Computed values

Q: What does r2SCAN give for YZr2Sn (space group Cmcm)?
A: The formation energy from the elements is -0.54 eV/atom.

Task: estimate the r2SCAN result for monoclinic Ca2ZnAsN (space group P21/m, No. 11).
Answer: formation energy from the elements -1.05 eV/atom

Q: What does HSE06 give for zincblende calcium telluride?
A: The formation energy from the elements is -1.59 eV/atom.
In the lab, CaTe (NaCl type, Fm-3m) shows a formation enthalpy of -65 kcal/mol, or -1.41 eV/atom (298 K).

Q: What does r2SCAN give for Ta3GaC (space group Cmcm)?
A: The formation energy from the elements is -0.56 eV/atom.

Task: estimate the r2SCAN result for hexagonal dysprosium indate (space group P63cm, No. 185).
Answer: formation energy from the elements -2.88 eV/atom

Task: estimate the r2SCAN result for cubic CoPd3 (space group Pm-3m, No. 221).
Answer: formation energy from the elements 0.01 eV/atom

Q: What does PBEsol give for tetragonal La5AsS4 (space group I4/mmm, No. 139)?
A: The formation energy from the elements is -2.10 eV/atom.

Q: What does r2SCAN give for monoclinic Nb25S48 (space group Cm, No. 8)?
A: The formation energy from the elements is -1.24 eV/atom.